Calculated properties

amorphous HfO2 with 6.7 OH per nm², reaction O-H* + MoO2Cl2 → O-MoO2Cl* + HCl at a full inhibitor layer of bis(dimethylamino)dimethylsilane (bound by SiMe2(NMe2)2 + H* → SiC4H12N* + C2H7N; 1.7 per nm²), 1.19 nm² cell; rev-vdW-DF2//r2SCAN+rVV10 (remark: not checked against measurements; a structure isn't fully relaxed; from a constrained structure, not a true saddle; one patch of a glass that a learned potential made); transition-state energy (relative to the separated reactants): -0.62 eV; activation barrier (from the adsorbed state): 0.74 eV; shift of the transition-state energy by the inhibitor (inhibited less uninhibited surface, each at its best site): 0.18 eV